First-principles data

According to DFT (r2SCAN), Ru$_3$FeSc$_2$C$_2$P$_2$ (space group Cm) has a ⟨d$_{NN}$⟩ for Fe of 1.745 Å and a ⟨d$_{NN}$⟩ for Ru of 1.848 Å.